Simulation summary

crystal	symmetry	functional	result
CeNa2CsI6	R3, #146	r2SCAN+U	energy above hull 29 meV/atom; density 3.95 g/cm³
BaPdAsO6	P312	r²SCAN	mean Bader charge (Ba) 1.71 e; mean Bader charge (Pd) 1.61 e; mean Bader charge (As) 2.85 e; mean Bader charge (O) -1.03 e
NpPaCs2Se6	Fm-3m, #225	r2SCAN+rVV10	states at Fermi level with spin-orbit coupling 0.66 per eV per atom
Cu2Sr2O5	Pbam, #55	HSE06+SOC	mean electron effective mass 0.39 electron masses
La8CoZn2	C2/m	r²SCAN	mean Bader basin volume (La) 30.2 Å³; mean Bader basin volume (Co) 29.2 Å³; mean Bader basin volume (Zn) 30.9 Å³
InCu4Ca	F-43m, #216	r²SCAN	permittivity at 633 nm (ε1) -8.8; permittivity at 633 nm (ε2) 32
ordered Cs1.5Na0.5US3	C2/m, #12	r2SCAN+rVV10	band centre from the Fermi level (filled shells, S 3p) -3.00 eV
MnRbCs2Cl6	I4/mmm, #139	r2SCAN+U+rVV10	nearest neighbours (Mn–Cl) 2.31 Å; nearest neighbours (Rb–Cl) 3.02 Å; nearest neighbours (Cs–Cl) 3.78 Å
ZnY2Sb	Amm2, #38	r2SCAN+rVV10	absorption of a small sphere in water (400 to 700 nm) 14 μm²/μm³; absorption of a small sphere in water (700 to 1350 nm) 9.5 μm²/μm³
Ba2YMn3O8	P4/mmm	r2SCAN+U	elastic constant (C11) 268 GPa; elastic constant (C12) 143 GPa; elastic constant (C13) 70.2 GPa; elastic constant (C33) 211 GPa; elastic constant (C44) 70.3 GPa; elastic constant (C66) 130 GPa
CoScB4	Pbam, #55	r²SCAN	colour CIELAB (L*) 71; colour CIELAB (a*) 2; colour CIELAB (b*) 0.00; colour CIELAB (C*) 2
AlSmGe	I41md, #109	r²SCAN	mean Bader basin volume (Sm) 20.3 Å³; mean Bader basin volume (Al) 13.2 Å³; mean Bader basin volume (Ge) 31.3 Å³